{"formula": "hexagonal AlCo4La", "sg": "P-6m2", "case": "substitutional zirconium impurity at the lanthanum site, 1 out of 6", "xc": "PBEsol", "lattice constant a [Å]": 5.060, "lattice constant c [Å]": 3.826, "mean distance from the doped site to its 18 nearest neighbours [Å]": 3.004, "change in volume per atom [%]": -1.892}
{"formula": "BaAuZnIn", "sg": "R3m", "case": "neutral N interstitial, 32-atom cell, from the pure elements", "xc": "HSE06", "remark": "doubtful: it includes the strain energy of another functional's geometry", "defect formation energy [eV]": -0.3}
{"formula": "orthorhombic AuLaSrSTe2", "sg": "Cmcm", "case": "(010) surface plane, 14.4 Å thick layer", "xc": "PBEsol", "surface energy [J/m²]": 0.6}
{"formula": "orthorhombic AlRhHf", "sg": "Pnma", "case": "(001) surface plane, 11.2 Å thick layer", "xc": "PBEsol", "surface energy [J/m²]": 2.1}
{"formula": "MnFe2CoNi2", "sg": "P4/mmm", "xc": "MACE-MPA-0 (machine-learned potential)", "lowest optical phonon at the zone centre (negative if imaginary) [cm⁻¹]": 99.18}
{"formula": "hexagonal Fe3W2Si", "sg": "P6_3/mmc", "case": "(10-10) surface plane, 4.1 Å thick layer", "xc": "PBEsol", "density of states within about 0.2 eV of the Fermi level [states/eV per atom]": 1.242, "spin polarisation near the Fermi level [%]": -20.53, "largest spin moment on one atom [μB]": 2.102}
{"formula": "orthorhombic IrSbS", "sg": "Pca2_1", "case": "(100) surface plane, 6.0 Å thick layer", "xc": "HISS", "ionization potential [eV]": 5.5}
{"formula": "TiVCoAl", "sg": "F-43m", "case": "(110) surface, 8.4 Å film", "xc": "PBEsol", "work function [eV]": 4.4}
{"formula": "hexagonal SnCdYb", "sg": "P-62m", "case": "(10-10) surface plane, 19.4 Å thick layer", "xc": "SevenNet-0 (machine-learned potential)", "surface energy [J/m²]": 0.8}
{"formula": "AcOBr", "sg": "P4/nmm", "case": "(101) surface, 11.1 Å film", "xc": "HSE06", "calculated band gap [eV]": 4.0}
{"formula": "rhombohedral CuCo4", "sg": "R-3m", "case": "(0001) surface plane, 10.1 Å thick layer", "xc": "PBEsol+DMFT", "largest lasting moment of a d shell in the paramagnet [μB]": 0.959, "largest instantaneous moment of a d shell [μB]": 1.674, "mass enhancement of the quasiparticles": 2.473}
{"formula": "Mg2PbSnSe4", "sg": "Pmm2", "case": "neutral Sn-on-Mg antisite (site 1 of 2), 32-atom cell", "xc": "HSE06", "calculated widest gap near the Fermi level [eV]": 0.717, "calculated gap between filled and empty levels [eV]": 0.717}